Calculations on Ge2BiSbTe5 in Cm with optB88-vdW (remark: doubtful: it includes the strain energy of another functional's geometry) yield an alloy formation enthalpy from the Cm parent compounds Ge<sub>2</sub>Sb<sub>2</sub>Te<sub>5</sub> and Ge<sub>2</sub>Bi<sub>2</sub>Te<sub>5</sub> of 2.225 meV per atom.